Calculated properties

Compound	Space group	Case	Method	Remark	Result	measured
monoclinic SnGeSi4O12	C2, no. 5	-	PBE+D3	-	average electron effective mass 0.62 mₑ	-
monoclinic ZrPtS2Se2	Pm, no. 6	-	r²SCAN+D3(BJ)	-	enthalpy of formation -1.0 eV/atom	-
trigonal Ni2In3 intermetallic	P-3m1, no. 164	(0001) facet, 15.8-Å-thick slab	DFT-LDA	doubtful: it includes the strain energy of another functional's geometry	specific surface energy 1.3 J/m2	-
MgGeN2	P3m1	Ga substituting for Ge, under -0.5% of biaxial strain in the (0001) plane (on the ordered crystal's own axes), 1 in 9	DFT (PBE)	-	calculated energy of the lowest unoccupied state relative to the highest occupied state 0.000 eV	-
hexagonal FeCo3 intermetallic	P-6m2, no. 187	(11-20) facet, 4.9-Å-thick slab	DFT (PBEsol)	doubtful: the cells may differ in a second way, such as a distortion that only some of them made, so their differences needn't come from the stated change	electronic DOS in a window of about ±0.2 eV centered on the Fermi energy 1.195 states/eV per atom; spin polarization near EF -66.22 %; maximum site-projected spin moment 2.879 Bohr magnetons	-
orthorhombic Cs3Rb3Cl3IBr2	Cmm2, no. 35	neutral V_Cs (next to 2 Br, 4 Cl, 4 Cs, 2 I and 2 Rb), supercell size: 36 atoms	r2SCAN meta-GGA	-	net spin magnetisation per cell 1 Bohr magnetons; maximum site-projected spin moment 0.182 Bohr magnetons	-
monoclinic HfTiS2Se2	P2/m, no. 10	free-standing 2D crystal, 2-layer	PBE+D3(BJ)	-	average nearest-neighbor distance 2.494 Å; separation of the outermost nuclei along the surface normal 9.054 Å; average interlayer spacing 5.868 Å	-
BaFeNiAl9	P-6m2	neutral Al interstitial, 24-atom cell, from the pure elements	MACE-MPA-0 (machine-learned potential)	-	formation energy E_f 2.2 eV	-
β-magnesium dichloride	P-3m1, no. 164	free-standing 2D crystal, 3-layer	rSCAN	-	conduction band minimum below the vacuum level 2.0 eV	-
nickeline (nickel arsenide)	P63/mmc, no. 194	neutral Ni_As, supercell size: 32 atoms	DFT (PBE)	-	electronic DOS in a window of about ±0.4 eV centered on the Fermi energy 0.638 states/eV per atom	-
MnP	-	(100) film, about 10 Å thick, with Te for the outermost P	r2SCAN meta-GGA	-	electronic DOS in a window of about ±0.2 eV centered on the Fermi energy 0.378 states/eV per atom; spin polarization near EF -43.03 %; maximum site-projected spin moment 3.040 Bohr magnetons	-
layered hexagonal aluminum nitride(10-10) surface	-	17.2-Å-thick slab	MS2	doubtful: it includes the strain energy of another functional's geometry	specific surface energy 2.0 J/m2	-
Mg2Ag	I4/mmm	Cd substituting for Mg, 1 in 18	DFT (PBE)	doubtful	electronic DOS in a window of about ±0.4 eV centered on the Fermi energy 0.215 states/eV per atom	-
FeCoNi	Imm2	-	MACE-MPA-0 (machine-learned potential)	-	volume per atom 11 Å^3/atom	-
monoclinic titanium tin selenide (TiSnSe4)	P2/m, no. 10	free-standing 2D crystal, 1-layer	PET-OMat-S (machine-learned potential)	doubtful: it includes the strain energy of another functional's geometry	enthalpy of formation -0.7 eV/atom	-
tetragonal lead tin oxide (PbSnO2)	P4/nmm, no. 129	N_O (next to 4 Pb), doped with 25% nitrogen and biaxially strained by +1.6% in the (001) plane	revPBE+D3	-	calculated energy of the lowest unoccupied state relative to the highest occupied state 0.000 eV	-
monoclinic scandium indium aluminum nitride (Sc2InAl3N6)	Cm, no. 8	neutral In_Al (site 2 of 3), pure-element reservoirs, 36-atom supercell	DFT (PBEsol)	-	formation energy E_f 3.5 eV	-
MoPt	Pmma	-	DFT (PBE)	-	electronic DOS in a window of about ±0.2 eV centered on the Fermi energy 0.708 states/eV per atom; mean Fermi velocity ⟨vF⟩ 3.797 10⁵ m/s	-
tetragonal sodium tantalum niobium oxide (Na2TaNbO6)	P4/m, no. 83	-	GW (G0W0 from PBE)	-	calculated electronic band gap 3.1 eV	-
tetragonal HfZrSi2O8	P-4m2, no. 115	-	HSE06 hybrid DFT	-	calculated largest spacing between adjacent energy levels near the Fermi level 4.969 eV; calculated energy of the lowest unoccupied state relative to the highest occupied state 4.969 eV	-
PdP2	C2/c	(001) surface, 5.0 Å film	PET-OMat-S (machine-learned potential)	-	specific surface energy 1.2 J/m2	-
trigonal Si2CGe(11-20) surface	P3m1, no. 156	6.8-Å-thick slab	DFT (PBEsol)	-	conduction band minimum below the vacuum level 4.5 eV	-
zinc-blende silicon carbide(110) surface	-	H-passivated thin film, t = 9.3 Å	GLLB-SC	-	calculated electronic band gap 3.5 eV	bulk SiC (beta, F-43m): band gap = 2.4 eV
NaAgCl2	Pmmn	-	DFT (PBEsol)	-	static k value 9	-
tetragonal cerium nickel borocarbide(100) surface	I4/mmm, no. 139	3.6-Å-thick slab	DFT (PBEsol)	-	work function 4.1 eV	-
monoclinic Si2COS	Cc, no. 9	-	DFT (PBEsol)	-	average electron effective mass 0.63 mₑ	-
monoclinic Li3AuH4O4	Cm, no. 8	free-standing 2D crystal, 1-layer	PBE0@PBE	-	calculated minimum vertical band gap 4.660 eV	-
orthorhombic hafnium zirconium nitride (HfZr3N4)	Imm2, no. 44	neutral V_Hf, pure-element reservoirs, 32-atom supercell	PET-MAD-S 1.6 (machine-learned potential)	-	formation energy E_f 4.5 eV	-
monoclinic ScB2N3	C2/m, no. 12	-	DFT-LDA	doubtful: it includes the strain energy of another functional's geometry	enthalpy of formation -1.6 eV/atom	-
double perovskite Sr2ZnMoO6	I4/m, no. 87	Ta_Mo, 1 in every 4 substituted	r²SCAN+D3(BJ)-ATM	doubtful	net spin magnetisation per cell 1 Bohr magnetons	-
orthorhombic magnesium tin sulfide (Mg2SnS3)	Immm, no. 71	neutral V_S (site 2 of 2), supercell size: 30 atoms	HSE06 hybrid DFT	-	calculated largest spacing between adjacent energy levels near the Fermi level 0.696 eV; calculated energy of the lowest unoccupied state relative to the highest occupied state 0.696 eV	-
monoclinic titanium tin sulfide (TiSnS4)	P2/m, no. 10	-	rVV10	doubtful: it includes the strain energy of another functional's geometry	enthalpy of formation -0.9 eV/atom	-